Computed values

According to r2SCAN on HSE06 geometries, Hg on In's site in bixbyite In2O3 (Ia-3) (charge 0, spin 1/2, on the In site with 6 O at a mean 2.19 Å, about C2 symmetry, nucleus: Hg with 4 O at 2.13 to 2.25 Å, part of the defect, 2.13 Å from the atom with the most spin) (remark: the isotropic part lacks core polarization) has a ¹⁹⁹Hg isotropic hyperfine parameter a of -1862 MHz and an anisotropic ¹⁹⁹Hg hyperfine constant b (A∥ = a + 2b) of -128 MHz.
At the r2SCAN on HSE06 geometries level, substitutional Hg on the Sn site in rutile O2Sn (charge +1, spin 1/2, about C2h symmetry, nucleus: Hg with 6 O at 2.04 to 2.21 Å, part of the defect, 2.21 Å from the atom with the most spin) (remark: the isotropic part lacks core polarization) shows a ¹⁹⁹Hg isotropic hyperfine parameter a of -805 MHz and an anisotropic ¹⁹⁹Hg hyperfine constant b (A∥ = a + 2b) of 95.6 MHz.